Simulation summary

crystal; space group; method; result
Li₂FeTiO₄; Cc; r2SCAN+U shifted to the HSE06 gap; "long-wavelength refractive index 2.22; electronic part of the relative permittivity (εel) 4.93; refractive index at 589 nm 2.56; optical anisotropy Δn in the long-wavelength limit 0.100; Δn at 589 nm 0.308; optical absorption edge at 1 μm⁻¹ (direct transitions only) 2.19 eV"
Cs2TeO4; Pnma; r2SCAN shifted to the HSE06 gap; "long-wavelength refractive index 1.67; electronic part of the relative permittivity (εel) 2.79; refractive index at 589 nm 1.70; optical anisotropy Δn in the long-wavelength limit 0.021; Δn at 589 nm 0.023; Abbe number 39"